First-principles data

When (100) cleavage through a layer of substitutional Nb on Ti sites in titanium mononitride (TiN) (space group Fm-3m, no. 225) (Nb coverage 2.79 nm⁻², i.e. 1 per 4 surface primitive cells, neutral supercell, 2.12 Å interplanar spacing at the cut, both fracture faces terminated by Ti and N) is calculated with r2SCAN (remark: not checked against measurements), the change in rigid work of separation per Nb atom relative to the pure crystal is 0.01 eV, the peak tensile stress in unrelaxed cleavage is 32.5 GPa and the relative change in cohesive strength (peak traction) vs. the pure crystal is 1.4 %.